crystal & symmetry & theory & result & lab value \\
\hline
potassium lithium oxide KLiO$_{2}$ & Cmme & HSE06 hybrid DFT & calculated energy band gap 5.3 eV & - \\
zinc indium tin oxide ZnIn$_{2}$SnO$_{6}$ & Ibca & r2SCAN+rVV10 & D$_{calc}$ 6.91 g/cm³; energy relative to competing phases 35 meV/atom; cohesive energy of the solid 4.59 eV/atom & - \\
YNiSi & P-6m2 & r2SCAN meta-GGA & D$_{calc}$ 5.35 g/cm³; energy relative to competing phases 27 meV/atom; cohesive energy of the solid 5.29 eV/atom; total density of states (TDOS) at E$_{F}$ 0.87 per eV per atom & - \\
zirconium titanium manganese germanide ZrTiMn$_{2}$Ge$_{2}$ & Amm2 & r2SCAN meta-GGA & shear modulus 77 GPa; Young's modulus 187 GPa & - \\
bismuth telluride Bi$_{2}$Te$_{3}$ & Immm & r2SCAN+rVV10 & D$_{calc}$ 7.42 g/cm³; energy relative to competing phases 99 meV/atom; cohesive energy of the solid 2.69 eV/atom & Bi2Te3 (R-3m): cohesive energy = 2.34 eV per atom (heats of formation); Bi2Te3 (tellurobismuthite, Bi2Te2S type, R-3m): density = 7.862 g/cm³ (298 K, X-ray diffraction) \\
MoBO3 & R-3c & r2SCAN+U & maximum local magnetic moment 1.82 μB; μ_0M_s 0.00 T; energy of the lowest non-ferromagnetic order relative to the ferromagnetic state -9 meV per magnetic atom & - \\
Ho-Ni-Pb compound HoNiPb$_{5}$ & P2/m & r2SCAN meta-GGA & volume 28 Å³/atom & - \\
scandium palladium hydride Sc$_{5}$Pd$_{2}$H$_{6}$ & I4/mmm & r2SCAN meta-GGA & mass of H$_{2}$ liberated in step 1 per unit mass of starting material 0.91 % & - \\